{"formula": "Rb2ZnSnTe4", "sg": "I-42m", "xc": "PBE0", "lowest optical-branch frequency at the BZ center (negative for an imaginary mode) [cm^-1]": 46.22}
{"formula": "SrMg6In2", "sg": "P4/mmm", "xc": "vdW-DF3-opt2", "lowest optical-branch frequency at the BZ center (negative for an imaginary mode) [cm^-1]": 59.50}
{"formula": "Ir2Rh3Al5", "sg": "P4/mmm", "xc": "GGA-PBEsol", "lowest optical-branch frequency at the BZ center (negative for an imaginary mode) [cm^-1]": 65.73, "phonon-induced electrical resistivity parallel to the basal plane at 300 K [μΩ cm]": 5.682, "phonon resistivity ρph parallel to c at T = 300 K [μΩ cm]": 5.560, "λe-ph": 0.131, "300 K electron mean free path [nm]": 56.13}
{"formula": "stannite-type CuZn2InS4", "case": "+2.4% uniaxial strain along [110], other dimensions held", "xc": "PET-MAD-S 1.6 (machine-learned potential)", "lowest optical-branch frequency at the BZ center (negative for an imaginary mode) [cm^-1]": 78.96}
{"formula": "SrMgZn2", "sg": "R-3m", "xc": "r2SCAN meta-GGA", "lowest optical-branch frequency at the BZ center (negative for an imaginary mode) [cm^-1]": 76.17, "phonon-induced electrical resistivity parallel to the basal plane at 300 K [μΩ cm]": 15.74, "phonon resistivity ρph parallel to c at T = 300 K [μΩ cm]": 44.02, "λe-ph": 0.490, "300 K electron mean free path [nm]": 7.141}
{"formula": "In4Se3S", "sg": "R3m", "case": "-0.5% uniaxial strain along [11-20]", "xc": "MACE-MPA-0+D3(BJ) (machine-learned potential)", "lowest optical-branch frequency at the BZ center (negative for an imaginary mode) [cm^-1]": 17.06}
{"formula": "La2Ir", "sg": "P-3m1", "xc": "HSE06 hybrid DFT", "lowest optical-branch frequency at the BZ center (negative for an imaginary mode) [cm^-1]": 79.05}
{"formula": "wolframite-type nickel molybdate", "case": "-2% biaxial strain in the (001) plane", "xc": "HSE06 hybrid DFT", "remark": "not the ground state", "lowest optical-branch frequency at the BZ center (negative for an imaginary mode) [cm^-1]": 102.0}
{"formula": "ordered SnSe1.5S0.5", "sg": "Fmm2", "xc": "GGA-PBEsol", "lowest optical-branch frequency at the BZ center (negative for an imaginary mode) [cm^-1]": -69.67}
{"formula": "ordered PbS0.5Se0.25Te0.25", "sg": "I-4m2", "xc": "GGA-PBEsol", "lowest optical-branch frequency at the BZ center (negative for an imaginary mode) [cm^-1]": -37.28}
{"formula": "hexagonal WC", "sg": "P-6m2", "xc": "rev-vdW-DF2", "lowest optical-branch frequency at the BZ center (negative for an imaginary mode) [cm^-1]": 587.4}
{"formula": "Cu3Si2", "sg": "R-3m", "case": "+1.12% shear strain between [0001] and [1-100]", "xc": "r2SCAN meta-GGA", "lowest optical-branch frequency at the BZ center (negative for an imaginary mode) [cm^-1]": 86.97}
{"formula": "K3Na6As2P", "sg": "Immm", "xc": "HSE06 hybrid DFT", "lowest optical-branch frequency at the BZ center (negative for an imaginary mode) [cm^-1]": 51.45}
{"formula": "Mn2NiSn", "sg": "F-43m", "xc": "GGA-PBEsol", "remark": "not the ground state; doubtful: the cells may be in different spin or electronic states, so their differences needn't come from the stated change", "lowest optical-branch frequency at the BZ center (negative for an imaginary mode) [cm^-1]": 178.1}
{"formula": "TiMoGeC3", "sg": "P3m1", "case": "+0.8% biaxial strain in the (0001) plane", "xc": "GGA-PBEsol", "lowest optical-branch frequency at the BZ center (negative for an imaginary mode) [cm^-1]": 61.12}
{"formula": "CsHSe3", "sg": "P21", "xc": "HSE06 hybrid DFT", "lowest optical-branch frequency at the BZ center (negative for an imaginary mode) [cm^-1]": 18.30}
{"formula": "SnS2 (tin disulfide)", "sg": "R-3m", "xc": "r2SCAN+D3(BJ)", "lowest optical-branch frequency at the BZ center (negative for an imaginary mode) [cm^-1]": 22.94}
{"formula": "Cd3Se2Te", "sg": "P3m1", "case": "-1.5% biaxial strain in the (0001) plane", "xc": "bond-order (force field)", "lowest optical-branch frequency at the BZ center (negative for an imaginary mode) [cm^-1]": 25.25}
{"formula": "AgCd2GaTe4", "sg": "I-42m", "xc": "PET-OMAD-S (machine-learned potential)", "lowest optical-branch frequency at the BZ center (negative for an imaginary mode) [cm^-1]": 36.80}
{"formula": "TiPd3", "sg": "I4/mmm", "xc": "GGA-PBEsol", "lowest optical-branch frequency at the BZ center (negative for an imaginary mode) [cm^-1]": 141.0}
{"formula": "AgAlTe2 (silver aluminum telluride)", "sg": "P42/m", "xc": "WC", "lowest optical-branch frequency at the BZ center (negative for an imaginary mode) [cm^-1]": 16.01}
{"formula": "Al3NP2", "sg": "P3m1", "xc": "PET-MAD-S 1.6+D3(BJ) (machine-learned potential)", "lowest optical-branch frequency at the BZ center (negative for an imaginary mode) [cm^-1]": 100.5}
{"formula": "Co4PtNi", "sg": "P6/mmm", "case": "at 6 GPa", "xc": "PET-OMat-S (machine-learned potential)", "lowest optical-branch frequency at the BZ center (negative for an imaginary mode) [cm^-1]": 85.81}
{"formula": "ordered Mg0.2Cd0.8S", "sg": "R3m", "case": "-2.4% biaxial strain in the (11-20) plane", "xc": "GGA-PBEsol", "lowest optical-branch frequency at the BZ center (negative for an imaginary mode) [cm^-1]": 27.81}